[DFT (r2SCAN)] Hg7S3SeTe3 (space group R3m), keeping the Cd7S3SeTe3 lattice: theoretical energy band gap = 0.00 eV
[DD-PBE0] B6As5N (space group P31m): theoretical energy band gap = 1.46 eV
[LAK] GeSi10C (space group P3m1), -2% biaxial strain parallel to (0001): theoretical energy band gap = 0.00 eV
[LDA (VWN)] SrPbBr2Cl2 (space group P-4m2): theoretical energy band gap = 2.59 eV
[HISS] RuRh3Al4 (space group P4/mmm): theoretical energy band gap = 0.00 eV
[evGW0@r²SCAN] BaSr5S2Se4 (space group C2/m): theoretical energy band gap = 3.69 eV
[GW (G0W0@PBE)] KLi2LaP2 (space group P-3m1): theoretical energy band gap = 1.60 eV
[AM05+SOC] CeCuGe (space group P63/mmc), +0.8% biaxial strain parallel to (0001): theoretical energy band gap = 0.00 eV
[DD-r²SCANH] K2CaH3F (space group Immm): theoretical energy band gap = 6.41 eV
[r²SCAN+D3(BJ)] TiPtS4 (space group P-3m1): theoretical energy band gap = 0.29 eV
[PBEsol+D3(BJ)] GaGe2Sb (space group I-42d), at a pressure of 6 GPa (remark: doubtful: the gap is so narrow that the bands may be crossed or inverted): theoretical energy band gap = 0.08 eV
[hybrid DFT (HSE06)] MgHg3S4 (space group P-43m): theoretical energy band gap = 1.36 eV
[r²SCAN+SOC] Hf3Al2B4 (space group R32), -0.8% uniaxial strain along [1-100]: theoretical energy band gap = 0.00 eV
[BEEF-vdW] Eu2Ag2Al (space group Immm): theoretical energy band gap = 0.00 eV
[TPSSh] CaV2O6 (calcium metavanadate) (space group C2/m), +1% uniaxial deformation along [001]: theoretical energy band gap = 3.91 eV
[HSE06+D3(BJ)] O1-NiO2 (space group P-3m1): theoretical energy band gap = 2.71 eV
[DFT (r2SCAN)] NbIrIn (space group P-62m): theoretical energy band gap = 0.00 eV
[DFT (r2SCAN)] Hf3TiC4 (space group P4/mmm): theoretical energy band gap = 0.00 eV
[HISS] Y6C3Se2S (space group C2/m): theoretical energy band gap = 0.74 eV
[rVV10] Ba3SrAu2O4I2 (space group Cm): theoretical energy band gap = 2.06 eV
[WC] HfZrTi2N4 (space group Cmmm): theoretical energy band gap = 0.00 eV
[MS1] In6P2AsSb3 (space group P3m1): theoretical energy band gap = 0.00 eV
[DFT (r2SCAN)] TaIr2Cu (space group I4/mmm), +1.6% biaxial strain in the (001) plane, other dimensions held: theoretical energy band gap = 0.00 eV
[r²SCAN+D4] orthorhombic silicon disulfide (space group Ibam), -2.25% uniaxial deformation along [010]: theoretical energy band gap = 3.19 eV